According to r2SCAN, Hf2Mo3Cr in R-3m has an electronic density of states near the Fermi level (within about 0.4 eV) of 0.578 states/eV per atom.
At the PBEsol level, copper on the cobalt site (Cu_{Co}) in Co2 Cr1 Ir1 in Cmcm (1 in every 16 substituted) (remark: doubtful) shows an electronic density of states near the Fermi level (within about 0.4 eV) of 1.080 states/eV per atom, a total magnetic moment per cell of 3.451 μ_B and a largest local magnetic moment (spin contribution) of 0.556 μ_B.